Simulation summary

Formula & System & Functional & Remark & Infrared band strength per cell for out-of-plane polarisation [km/mol] \\
\hline
hydroxyl-covered (0001) facet of hexagonal-phase La₂O₃ (10.0 OH/nm²) & band of the O-H stretch of OH bonded to two La (one mode per cell) at the reacting site after the step O-H* + MoO2Cl2 → O-MoO2Cl* + HCl, supercell cross-section 1.2 nm² & GGA-PBEsol & not checked against measurements; one of several forms of this termination; the product may have lower forms & 12 \\